Computed values

## zinc-blende gallium phosphide (F-43m), H at an interstitial site, net magnetization 0 μB (q = +1), 1 μB (q = 0), metastable geometry for q = +1
HISS results
remark: one charge is never the lowest (negative U); such barriers missed their lab check, and real ones can be far lower
Marcus barrier for electron capture in charge state +1: 0.26 eV
hole capture barrier Eb (classical, CCD, initial charge state q = 0): 1.28 eV
hole capture barrier from Marcus theory (initial charge state 0): 0.54 eV

## beta-gallium oxide (C2/m), Zr-vacancy pair (Zr_Ga–V_Ga), 4-fold O-coordinated Ga site (mean distance 1.84 Å) and 4-fold O-coordinated Ga site (mean distance 1.84 Å), total magnetic moment 2 μB for q = 0 and 1 μB for q = -1
HISS results
remark: it has rearranged away from the named sites; one charge is never the lowest (negative U); such barriers missed their lab check, and real ones can be far lower
Marcus barrier for electron capture in charge state 0: 0.32 eV

## monoclinic zirconia (P21/c), Cd substitutional on Zr, total magnetization (μB): 0 for q = 0, 1 for q = -1
HSE results
remark: a lower electronic state was found; one charge is never the lowest (negative U); one vibration describes it poorly; the host also self-traps holes; from an extrapolated curve; such barriers missed their lab check, and real ones can be far lower
hole capture barrier from Marcus theory (initial charge state -1): 0.19 eV

## beta-silicon nitride (P63/m), P-O pair (P_Si–O_i), total magnetization (μB): 1 for q = 0, 0 for q = -1
DD-r²SCAN results
remark: it has rearranged away from the named sites; such barriers missed their lab check, and real ones can be far lower
hole capture barrier from Marcus theory (initial charge state -1): 0.42 eV

## 4H-silicon carbide (P63mc), P-C pair (P_C–C_i), quasi-cubic (k) C site, total magnetic moment 1 μB for q = +2 and 0 μB for q = +1, metastable configuration for q = +1
HISS results
remark: the pair isn't bound at some charges; other motions may carry the capture; such barriers missed their lab check, and real ones can be far lower
Marcus barrier for electron capture in charge state +2: 1.26 eV

## α-quartz silica (P3221), Zr-O pair (Zr_Si–O_i), net magnetization 1 μB (q = -1), 0 μB (q = -2), metastable geometry for q = -2
HISS results
remark: the carrier changes its orbital on the way; one vibration describes it poorly; such barriers missed their lab check, and real ones can be far lower
hole capture barrier from Marcus theory (initial charge state -2): 0.67 eV

## cubic Y2O3 (Ia-3), Bi on Y's site, on the Y site with 6 O neighbours at a mean 2.28 Å, net spin 0 μB at charge +2 and 1 μB at charge +1
r²SCAN results
remark: one charge is never the lowest (negative U); such barriers missed their lab check, and real ones can be far lower
Marcus barrier for electron capture in charge state +2: 1.14 eV

## HfZrO4 (Pc), Sc on Hf's site next to a vacancy of O, on the O site with 2 Hf + 1 Zr neighbours at a mean 2.11 Å, net spin 1 μB at charge +2 and 0 μB at charge +1
HSE results
remark: the host also self-traps holes; from an extrapolated curve; such barriers missed their lab check, and real ones can be far lower
hole capture barrier from Marcus theory (initial charge state +1): 0.13 eV

## wurtzite aluminum nitride (P63mc), Be-vacancy pair (Be_Al–V_N), total magnetization (μB): 0 for q = +2, 1 for q = +1
DD-r²SCAN results
remark: such barriers missed their lab check, and real ones can be far lower
Marcus barrier for electron capture in charge state +2: 1.97 eV
hole capture barrier Eb (classical, CCD, initial charge state q = +1): 0.12 eV
hole capture barrier from Marcus theory (initial charge state +1): 0.09 eV

## alpha-Al2O3 (R-3c), C on O's site, net spin 0 μB at charge +6 and 1 μB at charge +5, in a metastable form at charge +6
HSE results
remark: it has rearranged away from the named sites; one charge is never the lowest (negative U); the same atoms are lower as another defect; an unsure charge correction; the carrier changes its orbital on the way; such barriers missed their lab check, and real ones can be far lower
Marcus barrier for electron capture in charge state +6: 2.20 eV
hole capture barrier Eb (classical, CCD, initial charge state q = +5): 0.23 eV
hole capture barrier from Marcus theory (initial charge state +5): 0.20 eV

## hafnium silicate (I41/amd), B substitutional on Si, total magnetization (μB): 1 for q = 0, 0 for q = -1
DD-r²SCAN results
remark: the carrier changes its orbital on the way; such barriers missed their lab check, and real ones can be far lower
hole capture barrier from Marcus theory (initial charge state -1): 0.02 eV

## monoclinic hafnium oxide, C-Si pair (C_O–Si_Hf), 4-fold Hf-coordinated O site, mean distance 2.20 Å, total magnetic moment 1 μB for q = -1 and 0 μB for q = -2
HSE results
remark: one charge is never the lowest (negative U); the host also self-traps holes; such barriers missed their lab check, and real ones can be far lower
hole capture barrier from Marcus theory (initial charge state -2): 1.22 eV

## hexagonal gallium nitride, Fe-vacancy pair (Fe_Ga–V_Ga), total magnetization (μB): 3 for q = +1, 2 for q = 0
DD-r²SCAN results
remark: the spin is unsure; may be a broken-symmetry spin state; the carrier's state changes on the way, so the curve is extrapolated; the carrier changes its orbital on the way; such barriers missed their lab check, and real ones can be far lower
Marcus barrier for electron capture in charge state +1: 2.35 eV

## diamond cubic silicon, Au-Na pair (Au_Si–Na_i), net magnetization 0 μB (q = 0), 1 μB (q = -1), metastable geometry for q = 0
HSE results
remark: the spin is unsure; a lower electronic state was found; other motions may carry the capture; the carrier changes its orbital on the way; such barriers missed their lab check, and real ones can be far lower
hole capture barrier from Marcus theory (initial charge state -1): 0.52 eV

## carbon (Fd-3m), Mg-H pair (Mg_C–H_i), total magnetization (μB): 2 for q = +1, 1 for q = 0
DD-r²SCAN results
remark: such barriers missed their lab check, and real ones can be far lower
hole capture barrier from Marcus theory (initial charge state 0): 1.69 eV

## anatase (titanium dioxide), Ge substitutional on Ti, total magnetization (μB): 1 for q = +1, 0 for q = 0
HSE results
remark: from an extrapolated curve; such barriers missed their lab check, and real ones can be far lower
Marcus barrier for electron capture in charge state +1: 0.61 eV